r2SCAN on HSE06 geometries run on zinc-blende SiGe (F-43m), Au on Si's site, an ordered alloy, charge 0, spin 1/2, about Cs symmetry, nucleus: Ge with 3 Si at 2.35 to 2.39 Å and 1 Au at 2.43 Å, 4.06 Å from the atom with the most spin (remark: not the lowest state that a search found; the ground state is unsure; sensitive to the k-mesh; rough, as it's sensitive to the k-mesh; the isotropic part lacks core polarization) finished: isotropic ⁷³Ge hyperfine coupling a = -8.79 MHz, axial ⁷³Ge hyperfine coupling b (A∥ = a + 2b) = -2.96 MHz
HSE06 hybrid DFT run on diamond-cubic germanium (Fd-3m), Si_Ge–H_i, at the measured lattice, charge 0, spin 1/2, about C3v symmetry, nucleus: Ge with 1 H at 1.74 Å and 3 Ge at 2.41 to 2.42 Å, with the most spin (remark: this charge is never the stable one; probably depends on the cell's size; the isotropic part lacks core polarization) finished: isotropic ⁷³Ge hyperfine coupling a = -75.6 MHz, axial ⁷³Ge hyperfine coupling b (A∥ = a + 2b) = -14.0 MHz
r2SCAN on HSE06 geometries run on rutile germanium oxide, N_O–V_O, charge 0, spin 1/2, about C2v symmetry, nucleus: Ge with 5 O at 1.83 to 1.87 Å, with the most spin (remark: this charge is never the stable one; the isotropic part lacks core polarization) finished: isotropic ⁷³Ge hyperfine coupling a = -155 MHz, axial ⁷³Ge hyperfine coupling b (A∥ = a + 2b) = -5.03 MHz